Calculated properties

With r2SCAN+rVV10, we obtain for atomic O adsorbed on α-cristobalite SiO2(101) with 2.4 OSiMe3 and 2.4 OH per nm² (θ = 0.61 nm⁻²) (remark: distant slab atoms move, so it may depend on the cell's size; one of several forms of this termination; at best metastable, as a reacted form is lower in r2SCAN+rVV10; a bond of the surface opens) a shortest adsorbate–surface O–Si distance of 1.68 Å, a shortest bond from adsorbate O to surface O of 1.49 Å and a min. d(H···O), H-bond with surface O-H as the donor of 2.25 Å.
Calculations on an O atom (bonded to 2 Ga and 1 Zn; 2.90 Å from the defect) at an O vacancy holding two H (charge 0; as two H on metals; the missing O was bonded to 2 Ga and 1 Zn; nearest metals Zn at 1.7 Å, Ga at 2.0 Å, Ga at 2.7 Å, Zn at 2.8 Å and Zn at 3.5 Å) in amorphous InGaZnO4 of low density (5.24 g/cm³) with HSE06 on r2SCAN geometries (remark: such values missed their lab check; a learned potential made the glass; includes a lasting rearrangement of the glass) yield a C_Q(¹⁷O) of -5.36 MHz.
With r2SCAN+rVV10, we obtain for CH3F adsorbed on β-Si3N4(0001) with 6.0 NH2 and 6.0 NH per nm² (coverage 0.67 per nm², intact) a q_ads (Bader, net) of -0.03 e and an adsorption-induced vacuum level shift of 0.06 eV.
With scalar-relativistic CCSD(T), we obtain for an isolated pair of neutral K and Sb atoms (lowest electronic state found, relative to the separate atoms) (remark: not checked against measurements) an interatomic potential at 1.2 Å of 80.71 eV, an interatomic potential at 1.3 Å of 55.63 eV, an interatomic potential at 1.4 Å of 38.31 eV, an interatomic potential at 1.5 Å of 26.48 eV, an interatomic potential at 1.6 Å of 18.43 eV and an interatomic potential at 1.8 Å of 9.191 eV.
Calculations on the conversion of adsorbed MoO(NH)Cl to adsorbed MoO(HCl)N on Mo/N-terminated β-Mo2N(001) with harmonic transition-state theory on optB88-vdW//rev-vdW-DF2 (remark: the same calculation in rev-vdW-DF2 missed its lab check on barriers) yield a log10 k_fwd (s⁻¹) at 200 °C of -11.9, a log10 k_fwd (s⁻¹) at 300 °C of -7.3, a log10 k_fwd (s⁻¹) at 400 °C of -4.1 and a log10(k_rev/s⁻¹) at 300 °C of 8.7.
Calculations on the reaction O-H* + Ru(EtCp)2 → O-Ru(EtCp)* + EtCpH (Ru(EtCp)2 = bis(ethylcyclopentadienyl)ruthenium) at a full inhibitor layer of butanal (bound by butanal + H* → C4H9O*; 3.0 per nm²) on hydroxylated monoclinic ZrO2(-111), with 4.5 bridging OH per nm² (1.33 nm² cell) with ωB97M-V//r2SCAN+rVV10 (remark: not checked against measurements; from a constrained structure, not a true saddle) yield a transition-state energy relative to the separated reactants of 3.44 eV, a transition-state energy relative to the adsorbed state of 4.30 eV and a ΔE‡ shift of the TS level by the inhibitor (inhibited − uninhibited, best site on each) of 2.43 eV.
With transition-state theory on rev-vdW-DF2//r2SCAN+rVV10, we obtain for HfCl4 adsorbed on a full inhibitor layer of butylphosphonic acid (bound by BuPO3H2 → PC4H10O3* + ½ H2; 5.4 per nm²) on bare Cu(111) (1.48 nm² cell, gas at 10 Pa) (remark: not checked against measurements; with estimated vibrations) a base-10 logarithm of the equilibrium fractional coverage of the intact adsorbate at 250 °C, without reactions of -10.8.
Calculations on the gas-phase dissociative ionization e⁻ + HfMeCl → HfCl + CH3⁺ + 2 e⁻ with B2GP-PLYP-D3(BJ)//ωB97X-D3(BJ) (remark: not checked against measurements; spin-contaminated) yield a 0 K thermochemical threshold energy of 12.84 eV.
With r2SCAN + T-matrix and Boltzmann transport, we obtain for a sodium substitutional on hafnium (Na_Hf) in m-HfO2 (direction-averaged, q = -3, n_def = 1e20 cm⁻³, carrier-phonon scattering not included) (remark: this method missed its lab check on dopants that give free carriers; the defect's scattering is probably a little low; the host's anharmonic force constants fit less well than usual) a phonon thermal conductivity at room temperature with defect-induced force-constant changes but no mass difference of 9.64 W/m·K.
With HSE06 on r2SCAN geometries, we obtain for a Zn atom (bonded to 4 O; 3.85 Å from the defect) at an O vacancy holding one H (charge +1; as H on metal; the missing O was bonded to 4 Zn; nearest metals Zn at 1.7 Å, Zn at 2.1 Å, Zn at 2.7 Å, Zn at 2.7 Å and Ga at 3.2 Å) in amorphous Ga-Zn mixed oxide with a molar Ga-to-Zn ratio of 1:5 (remark: such values missed their lab check; a learned potential made the glass; the sign means little, as η is near 1) a C_Q(⁶⁷Zn) of -14.1 MHz.
Calculations on a Zn atom (bonded to 4 O; 3.72 Å from the defect) at interstitial H (charge -1; as H on metal; nearest metals Ga at 1.6 Å, Zn at 2.1 Å, In at 2.7 Å, Zn at 3.2 Å and Ga at 3.3 Å) in amorphous indium gallium zinc oxide with an atomic ratio of In:Ga:Zn = 1:3:6 with DFT-r2SCAN (remark: such values missed their lab check; a learned potential made the glass; usually not the lowest form at this charge; includes a lasting rearrangement of the glass) yield a C_Q(⁶⁷Zn) of 42.6 MHz and a ηQ of 0.24.
Calculations on LiAg2Ge (Fm-3m) (averaged over orientations, single crystal with fully diffuse surfaces) with r2SCAN + SOC + a Boltzmann size-effect model (remark: not checked against measurements; its bulk resistivity comes from a calculation that missed its lab check; the phonons aren't converged) yield a film resistivity ρ at t = 5 nm, T = 295 K of 24.8 μΩ·cm, a film resistivity ρ at t = 10 nm, T = 295 K of 19.2 μΩ·cm, a film resistivity ρ at t = 20 nm, T = 295 K of 16.3 μΩ·cm and a film resistivity ρ at t = 50 nm, T = 295 K of 14.6 μΩ·cm.
Calculations on one Cl atom replacing one Al atom 5.4 Å under the Al-terminated (110) face of Al3Ti with RPBE on rescaled rev-vdW-DF2 geometries (remark: the same calculation in rev-vdW-DF2 missed its lab check on pure metals) yield a substitutional formation energy E_f (μ_Cl from gaseous HCl minus 1/2 H2, μ_Al from bulk solid Al) of 2.82 eV.
With RPBE//rev-vdW-DF2, we obtain for the reaction OH* → H* + O* on Mo(321) (remark: not checked against measurements) a ΔEr (each adsorbed species calculated separately) of -0.66 eV.
Calculations on O_Se point defect in unsupported puckered 2D SnSe with DFT-HSE06 (remark: not checked against measurements) yield a defect formation energy in the neutral charge state, with chemical potentials set by O2 gas and solid Se of -0.99 eV.
With DFT-HSE06, we obtain for V_O with added N near the a-Al2O3/a-InGa3Zn2O8 interface (in the amorphous Al2O3, 5.2 Å away from interface 1) (remark: one site in one model) a net spin moment, q = -1 of 0.00 Bohr magnetons, a distance from the N atom to its nearest bonded neighbor, Al, in the -1 charge state of 1.843 Å and an intrinsic atomic orbital (IAO) partial charge of N in charge state -1 of -1.11 e.
Calculations on a Si atom (bonded to 4 O at 1.59 to 1.63 Å; 2.9 Å from the defect's centre; 1.6 Å into the amorphous SiO2 from the interface) at an O vacancy (charge +2; 0.7 Å into the amorphous SiO2 from the interface) in a stack of orthorhombic Hf0.5Zr0.5O2(100)/amorphous SiO2 stack with HSE06 ΔSCF (remark: atoms' shifts narrowly missed their lab check; one small model of the interface; the alloy is an ordered stand-in; atoms move off their sites; the frozen core made Si's shifts 12% too large in test molecules) yield a defect-induced shift in the Si 2p binding energy of the same atom of 0.76 eV.
Calculations on an O atom (neighbours Ga at 1.88 Å (which has 4 O), Ga at 1.88 Å (4 O), Ga at 1.96 Å (5 O)) in a-Ga2O3 (pristine structure from quench run 2, 1 eV line broadening, absolute energy scale set by the measured peak of ZnO) with r2SCAN with a full core hole (remark: not checked against measurements; a learned potential made the glass) yield a peak absorption cross section at the oxygen K edge (1st peak out of 2) of 1.37 Mb and a cross section at the 2nd of 2 maxima in the O K-edge NEXAFS of 1.10 Mb.
With TASK, we obtain for CrB-type VB (remark: not checked against measurements) a ballistic-limit conductance per cross-sectional area, current crossing the (001) plane of 0.603 ×10¹⁵ S/m², a ballistic-limit conductance per cross-sectional area, current crossing the (100) plane of 0.469 ×10¹⁵ S/m², a ballistic-limit conductance per cross-sectional area, current crossing the (010) plane of 0.594 ×10¹⁵ S/m², a ballistic-limit conductance per cross-sectional area, current crossing the (110) plane of 0.487 ×10¹⁵ S/m², a ballistic-limit conductance per cross-sectional area, current crossing the (101) plane of 0.533 ×10¹⁵ S/m² and a ballistic-limit conductance per cross-sectional area, current crossing the (011) plane of 0.604 ×10¹⁵ S/m².
Calculations on the band of the antisymmetric deformation of CH3 bonded to C (2 modes per cell) at the reacting site after the step EtSH → SEt* + H* (EtSH dissociates at a bond to H) on clean (0001) surface of cobalt (slab model with a cell area of 0.8 nm²) with rev-vdW-DF2 (remark: such values missed their lab check in r2SCAN+rVV10; the product may have lower forms) yield an intensity-weighted average harmonic wavenumber of 1428 1/cm.
With transition-state theory on optB88-vdW//r2SCAN+rVV10, we obtain for bis(ethylbenzene)molybdenum adsorbed on a full inhibitor layer of butanal (bound by butanal → C4H7O* + ½ H2; 4.0 per nm²), less one molecule per cell, on bare W(110) (1.48 nm² cell) (remark: not checked against measurements; with estimated vibrations) an Ea(molecular desorption, 250 °C) in the Arrhenius rate law of 1.13 eV, a log10[k_des,mol (s⁻¹)] at 150 °C of 4.9, a log10[k_des,mol (s⁻¹)] at 250 °C of 7.5 and a log10[k_des,mol (s⁻¹)] at 350 °C of 9.3.
With HSE06 on r2SCAN geometries, we obtain for P63mc 4H-SiC with 1.56% substitution of Si by Sb (7.6×10²⁰ cm⁻³) (periodic neutral impurity centers of 3m symmetry, hexagonal site with a first shell of 4 C, pristine r2SCAN lattice vectors, non-SOC calculation) (remark: not checked against measurements; another form is close in energy, and other methods may prefer it) a Fermi energy measured from the bottom of the conduction band of 0.286 eV.
With DFT-PBEsol, we obtain for Sn-doped polar orthorhombic (Pca2_1) ZrO2 with Sn on 3.12% of the cation sites and uncompensated vacancies on 3.12% of the O sites (stress-free, one Zr31SnO62 SQS, monodomain, 1 = long axis, 3 = polarization direction with fluorite as the nonpolar reference) (remark: not checked against measurements) a piezoelectric stress coefficient e33 of -1.76 C m⁻², a piezoelectric stress coefficient e31 of -1.74 C m⁻², a piezoelectric stress coefficient e32 of -2.12 C m⁻², a piezoelectric stress coefficient e15 of -0.35 C m⁻² and a piezoelectric stress coefficient e24 of 0.77 C m⁻².
With transition-state theory on r2SCAN+rVV10, we obtain for the reaction Hf(NO3)4 → HfN4O11* + O* (in which further bonds part too) on bare ruthenium(0001) (1.01 nm² periodic slab, gas held at 10 Pa) (remark: this method missed its lab check on sticking probabilities; an upper limit; no saddle was found; other bonds change too) a log10(r_net / s⁻¹) per site at 150 °C, competing reactions neglected of 4.1, a log10(r_net / s⁻¹) per site at 250 °C, competing reactions neglected of 4.0, a log10(r_net / s⁻¹) per site at 350 °C, competing reactions neglected of 4.0 and a log10(r_net / s⁻¹) per site at 450 °C, competing reactions neglected of 4.0.
Calculations on the fcc Rh Σ11 (113)[1-10] symmetric tilt GB with P at the boundary (interstitial solute, areal density 8.35 nm⁻²) with r2SCAN + Landauer transport (remark: this method missed its lab check on pure metals' clean boundaries; the solute changed the boundary's structure; may not be converged) yield an additional specific resistance due to the solute of 0.315 fΩ m², an areal resistance of 0.509 fΩ m², a mean reflection coefficient for electrons of 54.5 % and an area-normalised Landauer conductance, G/A of 1.071 ×10¹⁵ S/m².
Calculations on the reaction TiCl4* + SiH3* → TiCl3* + SiH3Cl* on Si-terminated C49-TiSi2(021) (axes a < c < b) with optB88-vdW//rev-vdW-DF2 (remark: the same calculation in rev-vdW-DF2 missed its lab check; a lower minimum lies just before the saddle; DFT didn't follow the whole path) yield an activation barrier from reactants adsorbed at infinite separation of 0.86 eV.
With r2SCAN+rVV10, we obtain for EtSH adsorbed on hydroxylated anatase TiO2(001), with 4.7 terminal OH per nm² (adsorbed as the whole molecule, 0.78 per square nanometre) (remark: not checked against measurements; the real surface's reconstruction is left out) an E_ads (negative for stable adsorption) of -0.68 eV.
With binary-encounter-Bethe (BEB) theory on Hartree-Fock orbitals with an ωB97M-V threshold, we obtain for gaseous ReS (name: rhenium monosulfide) (remark: not checked against measurements; Hartree-Fock's electronic state may differ from DFT's; a ground state's spin is unsure) an electron-impact ionization rate constant (Maxwellian EEDF, Te = 2 eV) of 8.2e-16 m³/s, an electron-impact ionization rate constant (Maxwellian EEDF, Te = 3 eV) of 4.8e-15 m³/s, an electron-impact ionization rate constant (Maxwellian EEDF, Te = 5 eV) of 2.3e-14 m³/s and an electron-impact ionization rate constant (Maxwellian EEDF, Te = 10 eV) of 9.3e-14 m³/s.
Calculations on the gas-phase reaction Hf(vinyl)(NMe2)3 → HfH(NMe2)3 + C2H2 with CCSD(T)//PBE0-D3(BJ) (remark: not checked against measurements) yield a ΔH‡_298K for a single step of 195.6 kJ/mol.
Calculations on the gas-phase dissociative ionization e⁻ + WO2(OH)(OtBu) → WO(OH)(OtBu)⁺ + O + 2 e⁻ with r2SCAN-D4//ωB97X-D3(BJ) (remark: not checked against measurements) yield a 0 K thermochemical threshold energy of 14.35 eV.
Calculations on Al(C2H5)2Cp adsorbed on Al/Ni-terminated NiAl(110) with rev-vdW-DF2 (remark: some starts fell apart, so it may be short-lived) yield a vibrational zero-point energy change accompanying adsorption of -0.04 eV, a total net Bader charge summed over the adsorbate atoms of -0.70 e, a work function change upon adsorption at one adsorbate per 1.64 nm² of -0.46 eV and a highest harmonic vibrational frequency of the adsorbate of 3081 1/cm.
With DFT-PBEsol, we obtain for Pca2₁ ZrO2 with 3.12% Mg on cation sites, compensated by vacancies on 1.56% of O sites (lattice-matched to the polar phase's (001) plane under +2% biaxial strain, own minimum-energy orientation, cation disorder from a single Zr31MgO63 SQS) (remark: not checked against measurements) a shortest pseudocubic lattice parameter of 4.990 Å, an intermediate axis length of the pseudocubic unit cell of 5.150 Å and a long-axis lattice parameter of the pseudocubic cell of 5.353 Å.